Simulation summary

With r2SCAN, we obtain for Ni migration by the vacancy mechanism in IrSi [Pnma] (on Ir's site, paired with a vacancy of Ir, axes b < a < c) a net atomic charge of Ni from Bader analysis, lowest-energy state of -0.18 e, a local magnetic moment on Ni in the most stable configuration of 0 μ_B, a relaxation volume Ω_rel of the lowest-energy state of -7.5 Å3, a closest Ni-Si contact in the lowest-energy structure of 2.34 Å and a closest Ni-Ir contact in the lowest-energy structure of 2.74 Å.